otherwise H-terminated Ge(001)-(2×1), reaction SiH2Cl2(g) → SiH2Cl* + Cl* (dissociative adsorption; SiH2Cl goes to the Ge atom and Cl to the Si atom) at the two atoms of one dimer (bare Ge and bare Si), 2.56 nm² slab cell by HSE06-D3(BJ)//r2SCAN+rVV10 with a ωB97M-V cluster correction (remark: not checked against measurements) => adsorption energy before reaction (negative if bound) -0.51 eV, reaction energy from separated reactants to product -2.13 eV
glassy InGaZnO4, O atom (bonded to 1 In, 2 Ga and 1 Zn; 2.70 Å from the defect) at interstitial H (charge -1; as H on metal; nearest metals Ga at 1.6 Å, In at 2.5 Å, In at 2.8 Å, In at 3.1 Å and Ga at 3.2 Å) by r²SCAN (remark: such values missed their lab check; a learned potential made the glass; usually not the lowest form at this charge; the sign means little, as η is near 1) => ¹⁷O QCC (C_Q) -1.84 MHz, ηQ 0.99